When the band of the bend of OH bonded to Ga and In (the lower in wavenumber of 2 such; one mode per cell) at the reacting site after the step O-H* + O-MoO2Cl* → (O)2MoO2* + HCl (earlier: MoO2Cl2 binds at O-H and loses Cl as HCl) on amorphous InGaZnO4 with 6.9 OH per nm² (1.2 nm² cell) is calculated with r2SCAN+rVV10 (remark: not checked against measurements; one small patch, and a learned potential made the glass; the product may have lower forms), the infrared intensity per cell for polarization perpendicular to the surface is 3.4 km/mol.
When a Co-on-Ti substitution in anatase TiO<sub>2</sub> (net spin 2 μB at charge +1 and 1 μB at charge 0) is calculated with DD-r2SCAN (remark: the same atoms are lower as another defect; a lower electronic state was found; the carrier changes its orbital on the way; the host also self-traps holes; from an extrapolated curve; such barriers missed their lab check, and real ones can be far lower), the classical barrier for hole capture at charge state 0 (configuration-coordinate diagram) is 0.01 eV.